{"compound": "ordered Hf0.5Zr0.5O2", "space_group": "Pmmn", "system": "uniaxial [100] strain of +1%", "method": "SevenNet-0 (machine-learned potential)", "V/N [Å³ per atom]": 11.5}
{"compound": "ZnY2P2Br2", "space_group": "R3m", "method": "DFT (r2SCAN)", "mass per unit volume [g/cc]": 4.002, "avg. NN distance rNN [Å]": 2.555, "a-axis lattice constant [Å]": 8.036, "lattice parameter c [Å]": 20.70, "d_avg (Zn site to first-shell neighbours) [Å]": 2.334}
{"compound": "ordered Cd0.5Zn0.5Te", "space_group": "Cm", "system": "(001) in-plane biaxial strain of -3%", "method": "bond-order (force field)", "V/N [Å³ per atom]": 29.6}
{"compound": "magnesium zinc oxide (Mg2ZnO3)", "space_group": "P-3m1", "system": "(0001) in-plane biaxial strain of -0.8%", "method": "PET-OMat-S (machine-learned potential)", "V/N [Å³ per atom]": 9.7}